First-principles data

Ti2FeCo (space group P4/mmm) / PET-OMat-S (machine-learned potential) / enthalpy of mixing ΔH_mix from the Pm-3m end members TiFe and TiCo 4.846 meV/atom
cubic Ti4Fe3Co (space group Im-3m, cubic) / r2SCAN (remark: doubtful: it includes the strain energy of another functional's geometry) / enthalpy of mixing ΔH_mix from the Pm-3m end members TiFe and TiCo 4.579 meV/atom